Relaxed structures from a DFT study of these cases:
- Ni in place of one Ti atom 0.2 Å below the TiN(100) surface
- Ni in place of one Ti atom 2.2 Å below the TiN(100) surface
- Ni in place of one Ti atom 4.2 Å below the TiN(100) surface

They can include metastable forms, forms that only their symmetry keeps from distorting, and reference structures, such as a clean host or a free molecule. Many lattices were held, and may come from another functional. Learned potentials proposed many of the starting structures, and made any amorphous part.

A slab (48 N, 1 Ni and 47 Ti atoms), relaxed in rev-vdW-DF2 with the first 32 atoms held:
96
Lattice="8.4645 0 0 0 8.4645 0 0 0 24.1" pbc="T T F"
N 0 0 5.5
Ti 2.116 0 5.5
N 4.232 0 5.5
Ti 6.348 0 5.5
Ti 0 2.116 5.5
N 2.116 2.116 5.5
Ti 4.232 2.116 5.5
N 6.348 2.116 5.5
N 0 4.232 5.5
Ti 2.116 4.232 5.5
N 4.232 4.232 5.5
Ti 6.348 4.232 5.5
Ti 0 6.348 5.5
N 2.116 6.348 5.5
Ti 4.232 6.348 5.5
N 6.348 6.348 5.5
Ti 0 0 7.616
N 2.116 0 7.616
Ti 4.232 0 7.616
N 6.348 0 7.616
N 0 2.116 7.616
Ti 2.116 2.116 7.616
N 4.232 2.116 7.616
Ti 6.348 2.116 7.616
Ti 0 4.232 7.616
N 2.116 4.232 7.616
Ti 4.232 4.232 7.616
N 6.348 4.232 7.616
N 0 6.348 7.616
Ti 2.116 6.348 7.616
N 4.232 6.348 7.616
Ti 6.348 6.348 7.616
Ti 2.118 0.001 9.724
Ti 6.346 0.008 9.727
Ti 0.001 2.118 9.724
N 2.116 2.116 9.739
Ti 4.23 2.118 9.725
N 6.348 2.116 9.735
Ti 2.118 4.23 9.725
N 4.233 4.233 9.741
Ti 6.345 4.224 9.726
N 8.463 4.234 9.74
Ti 0.008 6.346 9.727
N 2.116 6.348 9.735
Ti 4.224 6.345 9.726
N 6.35 6.35 9.706
N 4.234 8.463 9.74
N 8.462 8.462 9.739
N 6.348 0.001 11.825
N 4.234 2.115 11.819
N 8.461 2.116 11.818
N 2.115 4.234 11.819
N 6.346 4.229 11.832
N 0.001 6.348 11.825
N 4.229 6.346 11.832
Ti 6.347 6.347 11.778
N 2.116 8.461 11.818
Ti 2.112 2.112 11.878
Ti 6.349 2.115 11.85
Ti 4.233 4.233 11.874
Ti 8.459 4.238 11.875
Ti 2.115 6.349 11.85
Ti 4.238 8.459 11.875
Ti 8.459 8.459 11.869
Ti 2.119 0.012 13.924
Ti 0.012 2.119 13.924
Ti 4.219 2.108 13.924
Ti 2.108 4.219 13.924
Ti 6.355 4.302 13.938
Ti 4.302 6.355 13.938
N 6.359 6.359 13.909
Ti 8.398 6.353 13.937
Ti 6.353 8.398 13.937
N 2.113 2.113 13.972
N 6.346 2.125 13.964
N 4.23 4.23 13.986
N 8.456 4.242 13.981
N 2.125 6.346 13.964
N 4.241 8.456 13.981
N 8.462 8.462 13.974
Ti 2.095 2.095 15.943
Ti 6.347 2.131 15.937
Ti 2.131 6.347 15.937
Ti 8.415 8.415 15.945
Ti 4.222 4.222 15.964
Ti 8.419 4.277 15.954
Ni 5.985 5.985 15.975
Ti 4.277 8.419 15.954
N 2.12 0.009 16.094
N 6.377 0.117 16.063
N 0.01 2.12 16.094
N 4.227 2.117 16.102
N 6.376 4.133 16.129
N 2.117 4.227 16.102
N 0.116 6.377 16.063
N 4.133 6.376 16.129

A slab (48 N, 1 Ni and 47 Ti atoms), relaxed in rev-vdW-DF2 with the first 32 atoms held:
96
Lattice="8.4645 0 0 0 8.4645 0 0 0 24.1" pbc="T T F"
N 0 0 5.5
Ti 2.116 0 5.5
N 4.232 0 5.5
Ti 6.348 0 5.5
Ti 0 2.116 5.5
N 2.116 2.116 5.5
Ti 4.232 2.116 5.5
N 6.348 2.116 5.5
N 0 4.232 5.5
Ti 2.116 4.232 5.5
N 4.232 4.232 5.5
Ti 6.348 4.232 5.5
Ti 0 6.348 5.5
N 2.116 6.348 5.5
Ti 4.232 6.348 5.5
N 6.348 6.348 5.5
Ti 0 0 7.616
N 2.116 0 7.616
Ti 4.232 0 7.616
N 6.348 0 7.616
N 0 2.116 7.616
Ti 2.116 2.116 7.616
N 4.232 2.116 7.616
Ti 6.348 2.116 7.616
Ti 0 4.232 7.616
N 2.116 4.232 7.616
Ti 4.232 4.232 7.616
N 6.348 4.232 7.616
N 0 6.348 7.616
Ti 2.116 6.348 7.616
N 4.232 6.348 7.616
Ti 6.348 6.348 7.616
N 0 0.003 9.744
N 4.232 0.003 9.737
N 2.119 2.116 9.737
Ti 4.233 2.117 9.69
N 6.345 2.116 9.735
Ti 8.463 2.116 9.746
N 0 4.229 9.743
Ti 2.114 4.234 9.726
N 4.232 4.229 9.735
Ti 6.35 4.234 9.724
Ti -0.001 6.348 9.742
N 2.119 6.348 9.744
Ti 4.233 6.348 9.746
N 6.345 6.348 9.743
Ti 2.114 8.462 9.728
Ti 6.351 8.463 9.725
N 2.117 0.001 11.82
N 6.347 0 11.815
N 0.002 2.114 11.824
N 4.235 2.119 11.756
N 2.116 4.231 11.815
N 6.349 4.232 11.812
N 4.231 6.35 11.824
N 8.463 6.346 11.815
Ti 0 0.014 11.879
Ti 4.232 0.04 11.876
Ti 2.156 2.116 11.876
Ti 6.309 2.116 11.878
Ti 0.001 4.215 11.876
Ti 4.232 4.193 11.878
Ti 2.13 6.349 11.88
Ti 6.331 6.349 11.876
Ti 2.139 0.022 13.922
Ti 6.32 0.019 13.915
Ti 8.46 2.107 13.904
Ti 2.135 4.204 13.915
Ti 6.326 4.21 13.909
Ti 4.223 6.344 13.904
Ti 8.46 6.344 13.906
N 8.461 0.003 13.977
N 2.098 2.118 13.982
N 6.363 2.12 13.968
N 4.236 4.246 13.968
N 8.462 4.22 13.973
N 2.119 6.345 13.977
N 6.336 6.346 13.973
N 4.234 8.447 13.982
Ni 4.109 1.997 14.447
Ti 6.311 2.113 15.944
Ti 4.23 4.195 15.944
Ti 8.45 4.218 15.937
Ti 2.112 6.335 15.941
Ti 6.334 6.334 15.937
Ti 8.451 8.461 15.941
Ti 4.232 0 15.979
Ti 2.115 2.116 15.979
N 8.452 2.107 16.106
N 2.106 4.221 16.099
N 6.337 4.221 16.092
N 4.223 6.336 16.106
N 8.456 6.34 16.11
N 2.104 8.453 16.107
N 6.337 8.455 16.1
N 4.222 2.106 16.366

A slab (48 N, 1 Ni and 47 Ti atoms), relaxed in rev-vdW-DF2 with the first 32 atoms held:
96
Lattice="8.4645 0 0 0 8.4645 0 0 0 24.1" pbc="T T F"
N 0 0 5.5
Ti 2.116 0 5.5
N 4.232 0 5.5
Ti 6.348 0 5.5
Ti 0 2.116 5.5
N 2.116 2.116 5.5
Ti 4.232 2.116 5.5
N 6.348 2.116 5.5
N 0 4.232 5.5
Ti 2.116 4.232 5.5
N 4.232 4.232 5.5
Ti 6.348 4.232 5.5
Ti 0 6.348 5.5
N 2.116 6.348 5.5
Ti 4.232 6.348 5.5
N 6.348 6.348 5.5
Ti 0 0 7.616
N 2.116 0 7.616
Ti 4.232 0 7.616
N 6.348 0 7.616
N 0 2.116 7.616
Ti 2.116 2.116 7.616
N 4.232 2.116 7.616
Ti 6.348 2.116 7.616
Ti 0 4.232 7.616
N 2.116 4.232 7.616
Ti 4.232 4.232 7.616
N 6.348 4.232 7.616
N 0 6.348 7.616
Ti 2.116 6.348 7.616
N 4.232 6.348 7.616
Ti 6.348 6.348 7.616
N 0 0.004 9.743
N 4.232 0.003 9.734
Ti 0.001 2.116 9.746
N 2.119 2.116 9.734
Ti 4.231 2.115 9.689
N 6.345 2.116 9.737
N 0 4.229 9.744
Ti 2.114 4.234 9.726
N 4.232 4.229 9.737
Ti 6.351 4.235 9.727
Ti 0.001 6.349 9.743
N 2.12 6.349 9.743
Ti 4.232 6.35 9.746
N 6.345 6.349 9.744
Ti 2.114 8.463 9.724
Ti 6.35 8.462 9.726
N 2.116 0 11.812
N 6.349 0.001 11.815
N 4.231 2.114 11.756
N 8.463 2.118 11.824
N 2.117 4.232 11.816
N 6.347 4.231 11.819
N 4.234 6.347 11.824
N 0.002 6.35 11.815
Ti -0.001 0.017 11.876
Ti 4.233 0.038 11.878
Ti 2.155 2.117 11.878
Ti 6.309 2.116 11.877
Ti -0.001 4.218 11.88
Ti 4.232 4.193 11.877
Ti 2.133 6.348 11.876
Ti 6.333 6.348 11.88
Ti 2.138 0.023 13.909
Ti 6.33 0.028 13.915
Ti 0.005 2.124 13.905
Ti 2.143 4.213 13.915
Ti 6.325 4.21 13.921
Ti 0.003 6.352 13.906
Ti 4.24 6.354 13.905
N 0.002 0.012 13.974
N 2.104 2.113 13.967
N 6.367 2.114 13.981
N 0.003 4.229 13.977
N 4.23 4.25 13.981
N 2.128 6.351 13.974
N 6.344 6.352 13.977
N 4.229 8.452 13.967
Ni 4.332 2.227 14.447
Ti 0.012 0.014 15.937
Ti 4.234 0.036 15.945
Ti 2.151 2.119 15.946
Ti 0.011 4.235 15.941
Ti 2.129 6.362 15.937
Ti 6.351 6.361 15.94
Ti 6.345 2.117 15.975
Ti 4.233 4.231 15.977
N 2.125 0.01 16.093
N 6.357 0.01 16.098
N 0.011 2.124 16.105
N 2.125 4.242 16.099
N 6.358 4.243 16.105
N 0.007 6.356 16.111
N 4.24 6.36 16.106
N 4.241 2.126 16.366

A slab (48 N, 1 Ni and 47 Ti atoms), relaxed in rev-vdW-DF2 with the first 32 atoms held:
96
Lattice="8.4645 0 0 0 8.4645 0 0 0 24.1" pbc="T T F"
N 0 0 5.5
Ti 2.116 0 5.5
N 4.232 0 5.5
Ti 6.348 0 5.5
Ti 0 2.116 5.5
N 2.116 2.116 5.5
Ti 4.232 2.116 5.5
N 6.348 2.116 5.5
N 0 4.232 5.5
Ti 2.116 4.232 5.5
N 4.232 4.232 5.5
Ti 6.348 4.232 5.5
Ti 0 6.348 5.5
N 2.116 6.348 5.5
Ti 4.232 6.348 5.5
N 6.348 6.348 5.5
Ti 0 0 7.616
N 2.116 0 7.616
Ti 4.232 0 7.616
N 6.348 0 7.616
N 0 2.116 7.616
Ti 2.116 2.116 7.616
N 4.232 2.116 7.616
Ti 6.348 2.116 7.616
Ti 0 4.232 7.616
N 2.116 4.232 7.616
Ti 4.232 4.232 7.616
N 6.348 4.232 7.616
N 0 6.348 7.616
Ti 2.116 6.348 7.616
N 4.232 6.348 7.616
Ti 6.348 6.348 7.616
N 2.134 6.366 9.642
N 0.008 0 9.746
N 4.237 0.004 9.747
Ti 6.353 0.002 9.732
Ti 0.003 2.115 9.729
N 2.118 2.12 9.743
Ti 4.234 2.121 9.732
N 6.351 2.119 9.743
N 0.004 4.236 9.739
Ti 2.125 4.234 9.728
N 4.232 4.24 9.746
Ti 6.348 4.235 9.729
Ti 0.002 6.357 9.728
N 6.352 6.351 9.742
Ti 4.226 6.355 9.76
Ti 2.123 8.458 9.761
Ni 1.869 6.104 11.535
N 2.139 0.04 11.841
N 6.36 0.001 11.817
N 0.011 2.125 11.816
N 4.233 2.128 11.817
N 2.137 4.193 11.839
N 6.357 4.244 11.816
N 4.273 6.371 11.841
N 8.424 6.369 11.839
Ti 2.124 2.121 11.875
Ti 6.347 2.115 11.881
Ti 0.023 4.256 11.873
Ti 4.213 4.269 11.876
Ti 6.353 6.356 11.875
Ti 0.037 8.445 11.876
Ti 4.216 8.449 11.874
Ti 6.367 0.006 13.914
Ti 0.019 2.132 13.913
Ti 4.238 2.135 13.914
Ti 2.128 4.273 13.917
Ti 6.365 4.251 13.913
Ti 0.041 6.36 13.918
Ti 4.227 6.361 13.912
Ti 2.129 8.459 13.912
N 0.018 0.011 13.979
N 4.246 0.014 13.981
N 2.129 2.134 13.97
N 6.359 2.127 13.978
N 0.017 4.249 13.973
N 4.243 4.25 13.979
N 6.367 6.361 13.97
N 2.141 6.373 14.099
Ti 2.134 2.126 15.944
Ti 6.359 2.127 15.944
Ti 0.014 4.246 15.948
Ti 6.358 6.366 15.944
Ti 0.014 0.015 15.951
Ti 4.25 0.017 15.952
Ti 4.247 4.246 15.951
Ti 2.138 6.37 16.046
N 2.131 0.012 16.125
N 6.364 0.011 16.115
N 0.019 2.131 16.111
N 4.243 2.132 16.116
N 2.131 4.251 16.118
N 6.364 4.251 16.112
N 0.018 6.363 16.118
N 4.245 6.363 16.125
